Relaxed structures from a DFT study of these cases:
- tris(tert-butoxy)(hydroxy)silane adsorbed on a full inhibitor layer of aniline (bound by aniline → C6H6N* + ½ H2; 2.6 per nm²) on bare Mo(110)
- the reaction [C6H6N]* + Si(OH)(OtBu)3 → OH* + [C6H6N]Si(OtBu)3* (Si(OH)(OtBu)3 = tris(tert-butoxy)(hydroxy)silane) at a full inhibitor layer of aniline (bound by aniline → C6H6N* + ½ H2; 2.6 per nm²) on bare Mo(110)
- the reaction Si(OH)(OtBu)3 → Si(OtBu)3* + OH* (Si(OH)(OtBu)3 = tris(tert-butoxy)(hydroxy)silane) at a full inhibitor layer of aniline (bound by aniline → C6H6N* + ½ H2; 2.6 per nm²) on bare Mo(110)
- the reaction Si(OH)(OtBu)3 → Si(OH)(OtBu)2* + OtBu* (Si(OH)(OtBu)3 = tris(tert-butoxy)(hydroxy)silane) at a full inhibitor layer of aniline (bound by aniline → C6H6N* + ½ H2; 2.6 per nm²) on bare Mo(110)
- tris(tert-butoxy)(hydroxy)silane adsorbed on a full inhibitor layer of aniline (bound by aniline → C6H6N* + ½ H2; 2.6 per nm²), less one molecule per cell, on bare Mo(110)
- the reaction [C6H6N]* + Si(OH)(OtBu)3 → OH* + [C6H6N]Si(OtBu)3* (Si(OH)(OtBu)3 = tris(tert-butoxy)(hydroxy)silane) at a full inhibitor layer of aniline (bound by aniline → C6H6N* + ½ H2; 2.6 per nm²), less one molecule per cell, on bare Mo(110)
- the reaction Si(OH)(OtBu)3 → Si(OtBu)3* + OH* (Si(OH)(OtBu)3 = tris(tert-butoxy)(hydroxy)silane) at a full inhibitor layer of aniline (bound by aniline → C6H6N* + ½ H2; 2.6 per nm²), less one molecule per cell, on bare Mo(110)
- the reaction Si(OH)(OtBu)3 → Si(OH)(OtBu)2* + OtBu* (Si(OH)(OtBu)3 = tris(tert-butoxy)(hydroxy)silane) at a full inhibitor layer of aniline (bound by aniline → C6H6N* + ½ H2; 2.6 per nm²), less one molecule per cell, on bare Mo(110)

They can include metastable forms and reference structures, such as a clean host or a free molecule. Learned potentials proposed many of the starting structures, and made any amorphous part.

A slab (C36H52Mo88N4O4Si), relaxed in r2SCAN+rVV10 with the first 44 atoms held:
185
Lattice="12.9631 0 0 -6.1003 11.8623 0 0 0 30" pbc="T T F"
Mo 6.482 0 6
Mo 9.15 0.539 6
Mo 11.819 1.078 6
Mo 1.525 1.618 6
Mo 4.194 2.157 6
Mo 6.863 2.696 6
Mo 9.532 3.235 6
Mo -0.762 3.774 6
Mo 1.906 4.314 6
Mo 4.575 4.853 6
Mo 7.244 5.392 6
Mo -3.05 5.931 6
Mo -0.381 6.47 6
Mo 2.288 7.01 6
Mo 4.957 7.549 6
Mo 7.625 8.088 6
Mo -2.669 8.627 6
Mo 0 9.166 6
Mo 2.669 9.706 6
Mo 5.338 10.245 6
Mo -4.957 10.784 6
Mo -2.288 11.323 6
Mo 0 0 8.223
Mo 2.669 0.539 8.223
Mo 5.338 1.078 8.223
Mo 8.007 1.618 8.223
Mo 10.676 2.157 8.223
Mo 0.381 2.696 8.223
Mo 3.05 3.235 8.223
Mo 5.719 3.774 8.223
Mo 8.388 4.314 8.223
Mo -1.906 4.853 8.223
Mo 0.763 5.392 8.223
Mo 3.431 5.931 8.223
Mo 6.1 6.47 8.223
Mo 8.769 7.01 8.223
Mo -1.525 7.549 8.223
Mo 1.144 8.088 8.223
Mo 3.813 8.627 8.223
Mo 6.482 9.166 8.223
Mo -3.813 9.706 8.223
Mo -1.144 10.245 8.223
Mo 1.525 10.784 8.223
Mo 4.194 11.323 8.223
Mo 11.821 1.064 10.44
Mo 1.516 1.598 10.379
Mo 6.867 2.679 10.439
Mo 9.536 3.232 10.44
Mo 4.587 4.856 10.429
Mo 2.29 6.995 10.44
Mo 4.946 7.531 10.377
Mo -2.664 8.613 10.438
Mo 0.005 9.164 10.44
Mo -4.944 10.787 10.429
Mo 6.474 0.042 10.463
Mo 9.174 0.539 10.517
Mo 4.186 2.155 10.475
Mo -0.791 3.799 10.458
Mo 1.916 4.309 10.473
Mo 7.231 5.407 10.455
Mo -3.058 5.974 10.462
Mo -0.357 6.47 10.515
Mo 7.618 8.087 10.475
Mo 2.64 9.731 10.459
Mo 5.347 10.24 10.474
Mo -2.299 11.339 10.456
Mo 0.497 2.655 12.547
Mo 8.459 4.294 12.536
Mo 3.928 8.588 12.546
Mo -1.071 10.226 12.536
Mo 2.71 0.548 12.608
Mo 3.028 3.252 12.574
Mo 5.639 3.762 12.627
Mo -1.857 4.833 12.603
Mo 3.439 5.921 12.643
Mo 6.136 6.482 12.603
Mo 6.461 9.184 12.576
Mo -3.889 9.696 12.628
Mo 1.575 10.763 12.607
Mo -6.094 11.852 12.641
Mo 7.983 1.691 12.742
Mo 10.755 2.136 12.713
Mo -1.548 7.626 12.74
Mo 1.224 8.066 12.714
Mo 5.33 1.031 12.793
Mo 0.709 5.443 12.756
Mo 8.764 6.961 12.778
Mo 4.14 11.376 12.761
N 7.354 5.887 14.315
N -2.178 11.818 14.343
N -0.693 4.613 14.385
N 2.733 10.539 14.395
C 7.073 4.468 14.467
C -2.457 10.398 14.484
C -0.634 3.188 14.567
C 2.799 9.113 14.566
C 0.778 1.147 14.729
C 0.684 2.603 14.717
C 8.163 3.522 14.694
C 4.216 7.078 14.737
C 4.119 8.532 14.716
C -1.37 9.449 14.696
C 11.274 0.943 14.802
C 6.556 1.631 14.841
C 5.466 2.601 14.79
C 5.735 4.02 14.783
C 1.75 6.867 14.801
C -2.976 7.56 14.829
C -4.063 8.531 14.787
C -3.793 9.946 14.791
C 12.588 0.315 14.868
C 7.914 2.116 14.939
C 11.15 2.389 14.854
C 3.066 6.243 14.872
C -1.621 8.046 14.939
C 1.622 8.312 14.855
H 9.102 3.952 15.029
H 1.728 0.752 15.073
H 5.167 6.687 15.085
H -0.441 9.877 15.057
H 4.511 2.325 15.229
H 1.462 3.194 15.198
H 5.035 4.695 15.25
H -0.909 5.133 15.235
H 7.425 6.331 15.233
H 7.945 8.249 15.217
H 4.892 9.124 15.203
H 3.954 0.419 15.256
H 10.472 0.381 15.273
H 6.359 0.676 15.319
H 0.949 6.302 15.27
H -3.177 6.605 15.304
H -4.499 10.619 15.253
H 2.521 11.051 15.251
H 10.355 2.83 15.438
H 3.15 5.308 15.417
H 0.825 8.752 15.438
H 6.57 11.239 15.409
H 8.618 1.563 15.553
H -0.921 7.492 15.555
H 7.781 4.641 16.766
H -2.544 5.054 16.886
H 6.656 7.791 16.964
O 7.782 5.495 17.213
H 6.704 9.53 17.331
H 6.172 3.002 17.361
H -1.032 4.263 17.384
H -3.773 7.705 17.493
C -1.834 4.932 17.708
H 5.208 5.33 17.69
H 9.112 3.069 17.753
C 6.563 8.533 17.759
H -1.411 5.911 17.944
H -3.769 9.407 17.951
H 4.745 2.29 18.119
H 5.552 8.468 18.165
H 10.58 2.288 18.335
C 5.737 2.704 18.318
C -3.947 8.395 18.32
H 3.782 4.666 18.499
C 9.798 3.002 18.603
C 4.806 5.014 18.655
H 6.36 1.923 18.756
C 10.418 4.357 18.931
Si 7.889 5.505 18.859
C 7.594 8.27 18.854
H -3.228 8.175 19.112
C 5.646 3.896 19.264
H 4.782 5.879 19.319
O 9.418 5.299 19.357
O 7.362 6.944 19.371
H 9.242 2.619 19.459
O 6.995 4.333 19.528
H 7.496 10.253 19.706
H -0.756 3.55 19.843
C 7.379 9.216 20.026
C -1.576 4.225 20.097
H -1.162 5.202 20.35
H 6.375 9.086 20.434
H 4.062 3.083 20.494
C 5.075 3.475 20.611
H 8.102 9.007 20.815
H 10.868 3.834 20.972
H 5.701 2.702 21.058
H 5.044 4.329 21.288

A slab (C36H52Mo88N4O4Si), relaxed in r2SCAN+rVV10 with the first 44 atoms held:
185
Lattice="12.9631 0 0 -6.1003 11.8623 0 0 0 30" pbc="T T F"
Mo 6.482 0 6
Mo 9.15 0.539 6
Mo 11.819 1.078 6
Mo 1.525 1.618 6
Mo 4.194 2.157 6
Mo 6.863 2.696 6
Mo 9.532 3.235 6
Mo -0.762 3.774 6
Mo 1.906 4.314 6
Mo 4.575 4.853 6
Mo 7.244 5.392 6
Mo -3.05 5.931 6
Mo -0.381 6.47 6
Mo 2.288 7.01 6
Mo 4.957 7.549 6
Mo 7.625 8.088 6
Mo -2.669 8.627 6
Mo 0 9.166 6
Mo 2.669 9.706 6
Mo 5.338 10.245 6
Mo -4.957 10.784 6
Mo -2.288 11.323 6
Mo 0 0 8.223
Mo 2.669 0.539 8.223
Mo 5.338 1.078 8.223
Mo 8.007 1.618 8.223
Mo 10.676 2.157 8.223
Mo 0.381 2.696 8.223
Mo 3.05 3.235 8.223
Mo 5.719 3.774 8.223
Mo 8.388 4.314 8.223
Mo -1.906 4.853 8.223
Mo 0.763 5.392 8.223
Mo 3.431 5.931 8.223
Mo 6.1 6.47 8.223
Mo 8.769 7.01 8.223
Mo -1.525 7.549 8.223
Mo 1.144 8.088 8.223
Mo 3.813 8.627 8.223
Mo 6.482 9.166 8.223
Mo -3.813 9.706 8.223
Mo -1.144 10.245 8.223
Mo 1.525 10.784 8.223
Mo 4.194 11.323 8.223
Mo 11.82 1.064 10.44
Mo 1.515 1.598 10.379
Mo 6.866 2.681 10.441
Mo 9.536 3.232 10.438
Mo 4.587 4.856 10.431
Mo 2.289 6.995 10.441
Mo 4.945 7.53 10.377
Mo -2.663 8.614 10.438
Mo 0.005 9.164 10.44
Mo -4.945 10.788 10.43
Mo 6.475 0.043 10.465
Mo 9.173 0.538 10.518
Mo 4.185 2.155 10.475
Mo -0.79 3.799 10.457
Mo 1.916 4.31 10.473
Mo 7.232 5.408 10.454
Mo -3.056 5.976 10.462
Mo -0.357 6.47 10.516
Mo 7.618 8.088 10.474
Mo 2.64 9.731 10.458
Mo 5.347 10.241 10.473
Mo -2.299 11.34 10.457
Mo 0.496 2.655 12.546
Mo 8.465 4.295 12.53
Mo 3.928 8.587 12.543
Mo -1.07 10.224 12.536
Mo 2.711 0.548 12.608
Mo 3.027 3.251 12.575
Mo 5.637 3.759 12.628
Mo -1.854 4.831 12.604
Mo 3.438 5.922 12.646
Mo 6.137 6.483 12.602
Mo 6.461 9.183 12.576
Mo -3.89 9.695 12.629
Mo 1.575 10.761 12.608
Mo -6.095 11.853 12.642
Mo 7.982 1.697 12.748
Mo 10.755 2.136 12.713
Mo -1.548 7.628 12.743
Mo 1.225 8.067 12.715
Mo 5.33 1.027 12.796
Mo 0.708 5.443 12.759
Mo 8.767 6.959 12.772
Mo 4.138 11.375 12.76
N 7.367 5.87 14.301
N -2.18 11.815 14.342
N -0.702 4.612 14.393
N 2.73 10.538 14.396
C 7.079 4.452 14.451
C -2.459 10.394 14.482
C -0.64 3.186 14.567
C 2.797 9.111 14.564
C 0.777 1.148 14.727
C 0.681 2.604 14.713
C 8.166 3.496 14.667
C 4.219 7.078 14.738
C 4.12 8.532 14.711
C -1.372 9.444 14.692
C 11.275 0.938 14.799
C 5.464 2.601 14.82
C 5.744 4.014 14.793
C 1.754 6.863 14.799
C -2.982 7.557 14.831
C -4.067 8.53 14.796
C -3.794 9.943 14.795
C 12.591 0.312 14.868
C 6.543 1.622 14.851
C 7.906 2.097 14.937
C 11.147 2.383 14.856
C 3.071 6.242 14.877
C -1.625 8.041 14.939
C 1.622 8.309 14.855
H 9.092 3.924 15.035
H 1.728 0.756 15.072
H 5.172 6.691 15.086
H -0.443 9.87 15.053
H 4.503 2.329 15.25
H 1.454 3.196 15.2
H 5.035 4.709 15.212
H -0.928 5.127 15.244
H 7.456 6.306 15.222
H 7.939 8.248 15.223
H 4.89 9.126 15.199
H -4.502 10.62 15.249
H 3.947 0.415 15.255
H 10.473 0.373 15.268
H 6.343 0.665 15.323
H 0.952 6.296 15.265
H -3.182 6.599 15.299
H 2.519 11.05 15.253
H 10.349 2.821 15.437
H 3.155 5.306 15.421
H 0.825 8.747 15.439
H 6.575 11.237 15.409
H 8.609 1.549 15.555
H -0.925 7.487 15.556
H 7.114 4.662 16.779
H 10.116 5.037 16.893
H 6.471 7.783 16.943
O 7.515 5.431 17.197
H 6.552 9.512 17.344
H -1.34 4.239 17.392
H 4.783 4.227 17.44
H 8.962 7.596 17.548
H 8.79 3.045 17.66
C -2.152 4.892 17.722
C 6.368 8.513 17.748
H -1.737 5.863 18.002
H -3.948 9.291 18.029
H 5.34 8.473 18.114
H 10.244 2.223 18.23
H 4.75 5.832 18.201
C 4.49 4.779 18.336
H 3.404 4.709 18.437
C -4.172 8.281 18.381
C 9.461 2.93 18.515
H 5.178 2.182 18.788
Si 7.558 5.437 18.844
C 10.082 4.267 18.909
C 7.35 8.204 18.874
H -3.482 8.026 19.186
H 8.892 2.514 19.347
O 6.607 4.268 19.44
O 9.073 5.188 19.361
O 7.056 6.882 19.377
C 5.171 4.192 19.568
C 4.853 2.709 19.687
H 7.302 10.183 19.739
H 3.78 2.555 19.815
H -1.105 3.429 19.816
C 7.134 9.149 20.046
C -1.932 4.089 20.085
H -1.528 5.057 20.386
H 6.114 9.055 20.42
H 5.372 2.281 20.545
H 5.025 6 20.738
C 4.765 4.945 20.827
H 10.5 3.659 20.935
H 7.824 8.907 20.856
H 3.689 4.858 20.993
H 5.285 4.531 21.692

A slab (C36H52Mo88N4O4Si), relaxed in r2SCAN+rVV10 with the first 44 atoms held:
185
Lattice="12.9631 0 0 -6.1003 11.8623 0 0 0 30" pbc="T T F"
Mo 6.482 0 6
Mo 9.15 0.539 6
Mo 11.819 1.078 6
Mo 1.525 1.618 6
Mo 4.194 2.157 6
Mo 6.863 2.696 6
Mo 9.532 3.235 6
Mo -0.762 3.774 6
Mo 1.906 4.314 6
Mo 4.575 4.853 6
Mo 7.244 5.392 6
Mo -3.05 5.931 6
Mo -0.381 6.47 6
Mo 2.288 7.01 6
Mo 4.957 7.549 6
Mo 7.625 8.088 6
Mo -2.669 8.627 6
Mo 0 9.166 6
Mo 2.669 9.706 6
Mo 5.338 10.245 6
Mo -4.957 10.784 6
Mo -2.288 11.323 6
Mo 0 0 8.223
Mo 2.669 0.539 8.223
Mo 5.338 1.078 8.223
Mo 8.007 1.618 8.223
Mo 10.676 2.157 8.223
Mo 0.381 2.696 8.223
Mo 3.05 3.235 8.223
Mo 5.719 3.774 8.223
Mo 8.388 4.314 8.223
Mo -1.906 4.853 8.223
Mo 0.763 5.392 8.223
Mo 3.431 5.931 8.223
Mo 6.1 6.47 8.223
Mo 8.769 7.01 8.223
Mo -1.525 7.549 8.223
Mo 1.144 8.088 8.223
Mo 3.813 8.627 8.223
Mo 6.482 9.166 8.223
Mo -3.813 9.706 8.223
Mo -1.144 10.245 8.223
Mo 1.525 10.784 8.223
Mo 4.194 11.323 8.223
Mo 9.133 0.514 10.45
Mo 1.508 1.614 10.409
Mo 6.856 2.678 10.441
Mo 9.538 3.212 10.438
Mo 4.578 4.841 10.445
Mo 2.297 7.001 10.416
Mo 4.961 7.518 10.37
Mo -2.665 8.611 10.428
Mo 0.004 9.172 10.446
Mo -4.938 10.789 10.444
Mo 6.46 0.042 10.459
Mo 11.811 1.063 10.476
Mo 4.177 2.151 10.514
Mo -0.772 3.814 10.451
Mo 1.908 4.322 10.482
Mo 7.24 5.393 10.461
Mo -3.049 5.959 10.457
Mo -0.355 6.493 10.503
Mo 7.632 8.06 10.451
Mo 2.65 9.736 10.455
Mo 5.36 10.232 10.485
Mo -2.293 11.341 10.457
Mo 10.631 2.065 12.542
Mo 8.462 4.293 12.549
Mo 3.907 8.531 12.546
Mo 0.293 2.766 12.598
Mo -1.885 4.876 12.575
Mo 3.464 5.936 12.637
Mo 6.158 6.493 12.635
Mo 6.443 9.118 12.603
Mo -3.863 9.681 12.578
Mo -1.107 10.263 12.552
Mo 1.58 10.762 12.598
Mo 8.008 1.646 12.703
Mo 3.007 3.226 12.666
Mo 5.653 3.737 12.657
Mo 0.712 5.555 12.722
Mo -1.547 7.628 12.708
Mo 1.227 8.083 12.713
Mo -6.06 11.841 12.723
Mo 2.598 0.68 12.803
Mo 5.335 1.023 12.777
Mo 8.773 6.96 12.759
Mo 4.145 11.276 12.785
O 5.983 10.582 14.127
C -0.217 1.328 14.219
N 7.419 5.836 14.324
N -2.161 11.761 14.332
N -0.643 4.955 14.378
N 2.721 10.542 14.388
C -0.908 2.522 14.476
C 7.167 4.413 14.485
C -2.454 10.346 14.49
C 1.157 0.983 14.611
H 10.957 2.623 14.613
C -0.084 3.679 14.631
C 2.779 9.118 14.575
C 2.05 2.193 14.675
C 1.344 3.482 14.654
C 8.27 3.479 14.72
C 4.232 7.106 14.711
C 4.095 8.545 14.708
C -1.361 9.427 14.71
C -3.795 9.869 14.733
C 5.575 2.546 14.821
C 5.827 3.965 14.812
C 3.104 6.247 14.85
C 1.773 6.867 14.798
C -2.926 7.506 14.816
C -4.03 8.449 14.75
C 6.669 1.59 14.851
C 8.015 2.078 14.943
H 1.921 4.354 14.916
C -1.582 8.019 14.92
C 1.617 8.311 14.859
H 9.207 3.886 15.091
H 5.195 6.731 15.052
H -0.433 9.87 15.051
H -4.543 10.522 15.147
H 6.118 10.749 15.075
H 3.995 0.362 15.244
H -0.735 5.567 15.183
H 7.519 6.296 15.233
H 7.974 8.158 15.166
H 4.863 9.138 15.176
H 2.614 11.078 15.245
H 6.475 0.613 15.276
H 4.641 2.249 15.28
H 5.145 4.637 15.316
H 1.004 6.32 15.329
H -3.106 6.534 15.266
H 2.832 2.12 15.437
H 0.808 8.731 15.437
H 1.273 0.33 15.483
H 8.756 1.492 15.475
H 3.237 5.359 15.461
H -0.862 7.48 15.528
H 10.549 0.288 16.151
H 6.502 8.212 16.699
H 1.133 10.823 16.682
H 10.509 2.763 16.774
H -0.162 1.702 16.988
H -4.465 9.705 17.132
O 6.054 10.724 17.31
H 7.684 0.458 17.529
Si 4.654 11.555 17.49
H 1.807 8.588 17.606
C 6.18 8.364 17.732
C 1.237 11.292 17.663
C 10.574 3.099 17.81
H -1.963 4.105 17.814
H 5.093 8.28 17.764
O 3.502 10.484 17.885
C -0.126 2.033 18.028
H 0.371 3.006 18.048
C -4.828 9.891 18.141
H 0.249 11.325 18.126
H 9.564 3.145 18.223
C 6.625 9.736 18.22
H 6.619 7.576 18.349
H -4.536 10.901 18.436
C 2.209 10.497 18.523
O 10.794 0.849 18.636
H 0.477 1.323 18.599
C 11.439 2.144 18.623
C 1.792 9.035 18.602
H -4.345 9.18 18.814
H 0.786 8.944 19.017
H 2.483 8.48 19.239
H 5.083 9.846 19.745
C 6.161 9.976 19.653
H 8.715 0.288 19.865
C 2.31 11.106 19.917
H 6.422 10.982 19.982
C 11.504 2.581 20.079
H -1.005 3.57 20.161
H 6.649 9.258 20.314
H 1.34 11.042 20.415
H 10.501 2.62 20.506
H 3.04 10.565 20.521
H -0.864 1.874 20.659

A slab (C36H52Mo88N4O4Si), relaxed in r2SCAN+rVV10 with the first 44 atoms held:
185
Lattice="12.9631 0 0 -6.1003 11.8623 0 0 0 30" pbc="T T F"
Mo 6.482 0 6
Mo 9.15 0.539 6
Mo 11.819 1.078 6
Mo 1.525 1.618 6
Mo 4.194 2.157 6
Mo 6.863 2.696 6
Mo 9.532 3.235 6
Mo -0.762 3.774 6
Mo 1.906 4.314 6
Mo 4.575 4.853 6
Mo 7.244 5.392 6
Mo -3.05 5.931 6
Mo -0.381 6.47 6
Mo 2.288 7.01 6
Mo 4.957 7.549 6
Mo 7.625 8.088 6
Mo -2.669 8.627 6
Mo 0 9.166 6
Mo 2.669 9.706 6
Mo 5.338 10.245 6
Mo -4.957 10.784 6
Mo -2.288 11.323 6
Mo 0 0 8.223
Mo 2.669 0.539 8.223
Mo 5.338 1.078 8.223
Mo 8.007 1.618 8.223
Mo 10.676 2.157 8.223
Mo 0.381 2.696 8.223
Mo 3.05 3.235 8.223
Mo 5.719 3.774 8.223
Mo 8.388 4.314 8.223
Mo -1.906 4.853 8.223
Mo 0.763 5.392 8.223
Mo 3.431 5.931 8.223
Mo 6.1 6.47 8.223
Mo 8.769 7.01 8.223
Mo -1.525 7.549 8.223
Mo 1.144 8.088 8.223
Mo 3.813 8.627 8.223
Mo 6.482 9.166 8.223
Mo -3.813 9.706 8.223
Mo -1.144 10.245 8.223
Mo 1.525 10.784 8.223
Mo 4.194 11.323 8.223
Mo 6.468 0.018 10.427
Mo 1.521 1.628 10.365
Mo 4.577 4.84 10.438
Mo 2.281 6.991 10.421
Mo 4.981 7.501 10.406
Mo 7.629 8.085 10.444
Mo -2.665 8.632 10.414
Mo 0.003 9.169 10.441
Mo 2.647 9.727 10.446
Mo -4.958 10.802 10.443
Mo 9.172 0.527 10.456
Mo 11.804 1.069 10.484
Mo 4.197 2.165 10.492
Mo 6.865 2.688 10.48
Mo 9.531 3.218 10.466
Mo -0.789 3.793 10.477
Mo 1.898 4.305 10.473
Mo 7.243 5.38 10.49
Mo 9.89 5.941 10.483
Mo -0.373 6.476 10.504
Mo 5.348 10.228 10.484
Mo -2.292 11.351 10.452
Mo 3.875 8.537 12.523
Mo -1.063 10.247 12.542
Mo 0.086 0.072 12.558
Mo 2.702 0.554 12.62
Mo 7.98 1.627 12.588
Mo 0.439 2.621 12.624
Mo 2.994 3.246 12.584
Mo -1.92 4.827 12.612
Mo 3.394 5.907 12.617
Mo 6.125 6.53 12.566
Mo 8.772 7.019 12.65
Mo 6.423 9.178 12.614
Mo -3.864 9.722 12.591
Mo 1.584 10.761 12.599
Mo 10.741 2.144 12.712
Mo 5.641 3.784 12.69
Mo 0.695 5.489 12.717
Mo -1.556 7.656 12.718
Mo 1.204 8.06 12.707
Mo 5.363 1.063 12.813
Mo 8.404 4.296 12.77
Mo 4.151 11.319 12.759
O 5.921 10.813 14.024
N -0.655 4.783 14.332
N -2.193 11.838 14.348
N 2.746 10.552 14.394
C -2.493 10.423 14.471
C 4.181 7.055 14.62
C 2.792 9.123 14.563
C 6.841 1.704 14.7
C 8.119 2.448 14.675
C 5.606 2.488 14.722
C -0.512 3.405 14.667
C 4.101 8.512 14.66
C -1.415 9.465 14.689
C 3.022 6.237 14.835
C 1.721 6.895 14.822
C -3.053 7.602 14.752
C -4.132 8.587 14.761
C -3.84 9.991 14.771
C 0.836 2.89 14.856
H 5.145 6.655 14.938
C -1.687 8.058 14.909
C 1.612 8.338 14.861
H 6.058 11.147 14.927
C 5.68 3.932 14.966
C 8.146 3.894 14.998
H 8.935 1.894 15.131
H 1.627 3.612 15.066
H -0.861 5.368 15.143
H 7.854 8.296 15.138
H 4.911 9.059 15.125
H -0.498 9.884 15.088
H -4.564 10.701 15.148
H 4.742 2.043 15.208
C 11.345 2.678 15.222
H -3.259 6.612 15.156
H 2.548 11.073 15.248
H 3.948 0.422 15.268
H 6.85 0.777 15.272
H 10.412 3.213 15.298
C 6.918 4.541 15.268
H 0.923 6.349 15.313
C 0.947 1.578 15.439
H 4.799 4.412 15.364
H 3.116 5.331 15.424
H 0.803 8.793 15.414
H 1.945 1.194 15.622
H 8.976 4.248 15.6
H -1.02 7.499 15.56
H 7.829 6.243 15.759
C 11.535 1.482 15.912
N 6.946 5.774 15.93
C -0.14 0.931 16.013
H 10.692 0.999 16.397
H 0.024 0.023 16.587
H 3.669 3.066 16.905
H 4.971 10.082 16.989
H 3.262 8.246 17.056
H 6.159 2.723 17.248
H 9.635 5.39 17.173
H 8.816 7.764 17.334
O 5.811 7.639 17.438
Si 6.293 6.09 17.514
O 5.038 5.12 17.81
C 3.555 3.288 17.968
C 5.262 9.866 18.019
H 2.731 3.994 18.085
C 3.524 8.057 18.096
H 6.326 10.083 18.138
C 6.017 2.932 18.309
C 9.709 5.317 18.26
H 3.342 7.003 18.309
C 4.986 8.405 18.348
C 8.968 7.703 18.414
H 3.3 2.362 18.488
C 4.843 3.88 18.526
H -2.224 5.544 18.542
H 9.485 4.289 18.551
H -2.968 8.014 18.616
H 6.935 3.362 18.711
O 7.396 5.846 18.686
H 2.879 8.663 18.737
H 4.697 10.524 18.682
H 5.826 1.987 18.822
C 8.745 6.287 18.934
H 8.291 8.41 18.893
C 5.359 8.115 19.798
C 4.688 4.211 20.005
H 5.208 7.062 20.039
H 6.402 8.368 19.994
H 3.861 4.909 20.152
H 5.605 4.663 20.387
C 8.917 6.237 20.447
H 4.731 8.71 20.464
H 4.482 3.305 20.578
H -3.037 6.541 20.73
H 8.743 5.222 20.809
H 8.201 6.903 20.931
